First-principles data

| formula | space group | functional | energy of formation [eV/atom] |
|---|---|---|---|
| YRh₂Al₃ | P6/mmm | r2SCAN meta-GGA | -0.96 |